First-principles data

Mg6S5Te (space group C222) | HLE17 | computed E_g 3.61 eV
Sc2RuZn2 (space group I4/mmm) | HISS | computed E_g 0.00 eV
K2TlBr3 (space group Immm), (0 0 1)-oriented surface, 20.9 Å thick film | DFT (PBEsol) | computed E_g 3.40 eV
Ba2Ru2AsP (space group Imma) | HSE06 hybrid DFT | computed E_g 0.00 eV